First-principles data

Crystal & System & Method & Remark & Result \\
\hline
TiN(100) slab with N/Ti termination and a CH3CH(CH3)O adsorbate layer & surface cell area 1.07 nm² & RPBE//rev-vdW-DF2 & not checked against measurements & mean formation energy per adsorbate (0.9 per nm², against CH4(g), H2O(g) and H2(g)) 1.94 eV; mean formation energy per adsorbate (3.7 per nm², against CH4(g), H2O(g) and H2(g)) 2.07 eV; mean formation energy per adsorbate (4.7 per nm², against CH4(g), H2O(g) and H2(g)) 2.25 eV; mean formation energy per adsorbate (5.6 per nm², against CH4(g), H2O(g) and H2(g)) 2.62 eV; mean formation energy per adsorbate (6.5 per nm², against CH4(g), H2O(g) and H2(g)) 3.15 eV \\
acac-covered Ru(10-15) & 1.69 nm² cell, acac: acetylacetonate & RPBE//rev-vdW-DF2 & not checked against measurements; a forced packing, past saturation & mean formation energy per adsorbate (4.7 per nm², against CH4(g), H2O(g) and H2(g)) 7.21 eV \\
CN adsorbed on PtSi(011) with Si termination (axes b < a < c) & surface cell area 1.58 nm² & rev-vdW-DF2 & not checked against measurements; the surface itself rearranges & mean formation energy per adsorbate (5.7 per nm², against CH4(g), NH3(g) and H2(g)) 2.53 eV; mean formation energy per adsorbate (6.3 per nm², against CH4(g), NH3(g) and H2(g)) 2.62 eV \\
an adlayer of CH3C on Sc/Si-terminated ScSi(010) (axes c < a < b) & 1.16 nm² cell & rev-vdW-DF2 & not checked against measurements & mean formation energy per adsorbate (6.0 per nm², against CH4(g) and H2(g)) 1.97 eV; mean formation energy per adsorbate (6.9 per nm², against CH4(g) and H2(g)) 2.02 eV; mean formation energy per adsorbate (7.7 per nm², against CH4(g) and H2(g)) 2.10 eV; mean formation energy per adsorbate (8.6 per nm², against CH4(g) and H2(g)) 2.21 eV \\
an adlayer of atomic I on Ni-terminated δ-Ni2Si(100) (axes b < a < c) & 1.05 nm² cell & r2SCAN+rVV10//rev-vdW-DF2 & not checked against measurements; at best metastable in rev-vdW-DF2; a forced packing, past saturation & mean formation energy per adsorbate (8.6 per nm², against I2(g)) -1.11 eV \\
layer of H adatoms on the (110) surface of CoSi2 with mixed Co-Si termination & surface cell area 1.21 nm² & r2SCAN+rVV10//rev-vdW-DF2 & not checked against measurements & mean formation energy per adsorbate (17.3 per nm², against H2(g)) -0.35 eV; mean formation energy per adsorbate (19.8 per nm², against H2(g)) -0.26 eV \\
CH-covered Al-terminated θ-CuAl2(001) & surface cell area 1.46 nm² & r2SCAN+rVV10//rev-vdW-DF2 & not checked against measurements & mean formation energy per adsorbate (0.7 per nm², against CH4(g) and H2(g)) 0.80 eV \\
an adlayer of Cp on Si-terminated TiSi(210) (axes b < c < a) & 1.95 nm² cell & RPBE//rev-vdW-DF2 & not checked against measurements & mean formation energy per adsorbate (0.5 per nm², against CH4(g) and H2(g)) 6.10 eV; mean formation energy per adsorbate (1.0 per nm², against CH4(g) and H2(g)) 6.10 eV; mean formation energy per adsorbate (1.5 per nm², against CH4(g) and H2(g)) 6.17 eV; mean formation energy per adsorbate (2.1 per nm², against CH4(g) and H2(g)) 6.21 eV; mean formation energy per adsorbate (2.6 per nm², against CH4(g) and H2(g)) 6.45 eV \\
Mo(110) slab with an Al(CH3) adsorbate layer & surface cell area 1.12 nm² & optB88-vdW//rev-vdW-DF2 & not checked against measurements; lies above a mixture of thinner and denser layers in rev-vdW-DF2 & mean formation energy per adsorbate (5.3 per nm², against Al(s), CH4(g) and H2(g)) -0.92 eV \\
adlayer of Cp on Si-terminated C49-TiSi2(021) (axes a < c < b) & surface cell area 1.36 nm² & optB88-vdW//rev-vdW-DF2 & not checked against measurements & mean formation energy per adsorbate (0.7 per nm², against CH4(g) and H2(g)) 5.24 eV; mean formation energy per adsorbate (1.5 per nm², against CH4(g) and H2(g)) 5.26 eV; mean formation energy per adsorbate (2.2 per nm², against CH4(g) and H2(g)) 5.33 eV; mean formation energy per adsorbate (2.9 per nm², against CH4(g) and H2(g)) 5.35 eV; mean formation energy per adsorbate (4.4 per nm², against CH4(g) and H2(g)) 5.57 eV; mean formation energy per adsorbate (5.2 per nm², against CH4(g) and H2(g)) 5.79 eV \\
adlayer of HfCp on Hf/N-terminated HfN(100) & surface cell area 1.03 nm² & r2SCAN+rVV10//rev-vdW-DF2 & not checked against measurements & mean formation energy per adsorbate (1.0 per nm², against Hf(s), CH4(g) and H2(g)) 5.63 eV \\
OH adlayer on Al-terminated Al3Ti(110) & surface cell area 1.4 nm² & rev-vdW-DF2 & not checked against measurements; the surface itself rearranges; at best metastable in rev-vdW-DF2; may be far too high, as forms that rebuild the surface were set aside & mean formation energy per adsorbate (17.1 per nm², against H2O(g) and H2(g)) -1.29 eV \\